First-principles data

PBEsol gives In₄AlGa₃N₈ (space group Pm) (remark: doubtful: it includes the strain energy of another functional's geometry) an enthalpy of mixing ΔH_mix from the Pm end members InGaN₂ and InAlN₂ of -3.310 meV per atom.
r²SCAN+rVV10 predicts that In₄Al₃GaN₈ (space group Pm) (remark: doubtful: it includes the strain energy of another functional's geometry) has an enthalpy of mixing ΔH_mix from the Pm end members InGaN₂ and InAlN₂ of -3.286 meV per atom.